Simulation summary

SrMgPt2Ga (I-4m2) by DFT-r2SCAN -> shear modulus 28.1 GPa, Young's modulus 76.4 GPa, Poisson ratio 0.36, density 9.24 g/cm³, hydrostatic bulk modulus 89.1 GPa, universal anisotropy index 0.15